Pb4S3Te (#221) was studied in DFT-PBE (remark: doubtful: the cell and its end members may not have kept one structure), where its mixing enthalpy with respect to Fm-3m PbS and Fm-3m PbTe equals 70.13 meV atom⁻¹.